Simulation summary

B on N's site next to N on B's site in h-BN in P63/mmc (at the measured lattice, charge -1, spin 1/2, about C1 symmetry, nucleus: N with 3 B at 1.43 to 1.47 Å, 2.6 Å from the atom with the most spin) was studied in r²SCAN on HSE06 geometries (remark: this charge is never the stable one), where its ¹⁴N quadrupole coupling constant e²qQ/h equals -0.83 MHz and its spin-up minus spin-down electron count in the atom's Voronoi cell equals -0.002 electrons.
A pair made of F incorporated on the N sublattice and F incorporated on the N sublattice in hexagonal gallium(III) nitride (charge +1, spin 1/2, about C1 symmetry, nucleus: N with 4 Ga at 1.94 to 1.95 Å, 1.95 Å from the atom with the most spin) was studied in DD-PBE0 on HSE06 geometries (remark: this charge is never the stable one; the sign means little, as η is near 1), where its ¹⁴N quadrupole coupling constant e²qQ/h equals 0.24 MHz.
Within r²SCAN on HSE06 geometries, a pair made of Mg incorporated on the Si sublattice and O in an interstitial position in β-silicon nitride in P6₃/m, hexagonal (charge -1, spin 1/2, about Cs symmetry, nucleus: N with 1 O at 1.34 Å, 2 Si at 1.79 Å and 1 Mg at 2.22 Å, 1.34 Å from the atom with the most spin) is found to have a ¹⁴N quadrupole coupling constant e²qQ/h of 4.41 MHz and a spin-up minus spin-down electron count in the atom's Voronoi cell of 0.257 electrons.
A pair made of Hf incorporated on the Al sublattice and S incorporated on the N sublattice in wurtzite aluminum nitride (charge +1, spin 1/2, about Cs symmetry, nucleus: N with 4 Al at 1.96 to 1.98 Å and 1 Hf at 2.40 Å, 2.4 Å from the atom with the most spin) was studied in r²SCAN on HSE06 geometries, where its ¹⁴N quadrupole coupling constant e²qQ/h equals 0.46 MHz and its spin-up minus spin-down electron count in the atom's Voronoi cell equals 0.030 electrons.
Within r²SCAN on HSE06 geometries, N on O's site next to N on O's site in Si2N2O in Cmc21 (charge -1, spin 1/2, about Cs symmetry, nucleus: N with 3 Si at 1.72 to 1.73 Å, 2.65 Å from the atom with the most spin, mean of 2 alike) (remark: this charge is never the stable one) is found to have a ¹⁴N quadrupole coupling constant e²qQ/h of -1.78 MHz and a spin-up minus spin-down electron count in the atom's Voronoi cell of 0.057 electrons.
A pair made of N incorporated on the P sublattice and H in an interstitial position in zinc-blende indium(III) phosphide in F-43m, cubic (charge 0, spin 1/2, about C3v symmetry, nucleus: N with 1 H at 1.03 Å and 3 In at 2.23 Å, part of the defect, 3.35 Å from the atom with the most spin) was studied in r²SCAN on HSE06 geometries, where its ¹⁴N quadrupole coupling constant e²qQ/h equals 0.18 MHz and its spin-up minus spin-down electron count in the atom's Voronoi cell equals 0.070 electrons.
A pair made of N incorporated on the As sublattice and H in an interstitial position in zinc-blende gallium(III) arsenide in F-43m, cubic (charge 0, spin 1/2, about C3v symmetry, nucleus: N with 1 H at 1.04 Å and 3 Ga at 2.05 Å, part of the defect, 3.23 Å from the atom with the most spin) was studied in r²SCAN on HSE06 geometries, where its ¹⁴N quadrupole coupling constant e²qQ/h equals -0.07 MHz and its spin-up minus spin-down electron count in the atom's Voronoi cell equals 0.076 electrons.
A pair made of S incorporated on the C sublattice and N in an interstitial position in 4H-silicon carbide (4H polytype, charge 0, spin 1/2, on the hexagonal site of C, about C1 symmetry, nucleus: N with 1 S at 1.59 Å and 2 Si at 1.71 to 1.73 Å, part of the defect, 3.07 Å from the atom with the most spin) was studied in DD-PBE0 on HSE06 geometries (remark: this charge is never the stable one; the sign means little, as η is near 1), where its ¹⁴N quadrupole coupling constant e²qQ/h equals 3.34 MHz.
N on Ge's site next to Si on Ge's site in diamond-cubic Ge in Fd-3m (at the measured lattice, charge 0, spin 1/2, about Cs symmetry, nucleus: N with 1 Si at 1.80 Å and 2 Ge at 1.99 to 2.00 Å, part of the defect, 3.02 Å from the atom with the most spin) was studied in r²SCAN on HSE06 geometries, where its ¹⁴N quadrupole coupling constant e²qQ/h equals -3.56 MHz and its spin-up minus spin-down electron count in the atom's Voronoi cell equals 0.095 electrons.